DFT results

Q: What does DFT-PBE give for the (110) surface of BN (boron nitride) [F-43m] (9.0 Å thin film)?
A: The calculated band gap is 2.3 eV.
In experiments on bulk BN (cubic, F-43m), the band gap is 6.5 eV.

Q: What does vdW-DF give for a neutral Mn-site vacancy (VMn) in CsMn2P2 [I4/mmm] (25-atom simulation cell, with respect to the elemental phases) (remark: doubtful: it includes the strain energy of another functional's geometry)?
A: The E_f is 1.3 eV.